DFT results

crystal  space group  case  method  surface energy σ [J/m^2]
TlTmSe2(0001) surface  No. 166  half a layer of Tl termination above Se  r2SCAN+rVV10  0.34
pinchite (Hg5O4Cl2)  -  (010) face, half a layer of Hg termination above Cl  DFT (r2SCAN)  0.35
NpAu2Si2  I4/mmm  (101) surface, ending in half a plane of Np over Au  DFT (r2SCAN)  1.24
YSc3O6(111) surface  No. 206  3 O termination above 6 O  DFT (r2SCAN)  1.08
Bi2Mg4O9(0001) surface  No. 165  Mg termination above 3 O  DFT (r2SCAN)  1.27
Y4AuTe3(110) surface  No. 65  half a layer of Te termination above 2 Y  r2SCAN+rVV10  1.04
Zr2TiZn3(101) surface  No. 123  Zn termination above Zr  DFT (r2SCAN)  2.10
Cu2CoSnS4  I-42m  (001) surface, ending in half a plane of Cu over 2 S  DFT (r2SCAN)  0.46